Computed values

Ge1 Ir1 Y1 (Pnma), neutral vacancy on the Ge sublattice, 24-atom cell, from the pure elements by r²SCAN => energy of formation 2.9 eV
Sc5 Sn3 (P6₃/mcm), Ge dopant on a Sn site, 1 in 12 by HSE => density of states N(E) averaged over approximately E_F ± 0.4 eV 0.479 states/eV per atom
1T-TiS2 (P-3m1), Ce substituting for Ti, 1 in 9 by r2SCAN+D3(BJ) => lattice parameter along the a axis 3.490 Å, lattice parameter c 5.699 Å, average distance from the dopant site to its 6 nearest neighbors 2.646 Å, relative variation of the volume per atom 5.205 %
LaSc2O4 (Fd-3m), neutral O interstitial, 56-atom cell by HSE => density of states N(E) averaged over approximately E_F ± 0.4 eV 0.068 states/eV per atom
thallium hexafluorogermanate (Tl₂GeF₆) (P3̄m1) by HSE => theoretical smallest direct gap 5.989 eV
TiTe (P4/nmm), sheet, 4 layers by rVV10 => vacuum work function 3.9 eV
HfCo4Ge6 (I-42m), (001) surface, 12.8 Å film by HISS (remark: doubtful: it includes the strain energy of another functional's geometry) => surface energy σ 1.6 J/m²
WRh (P4/mmm), (110) surface, 11.6 Å film by LDA => density of states N(E) averaged over approximately E_F ± 0.2 eV 0.816 states/eV per atom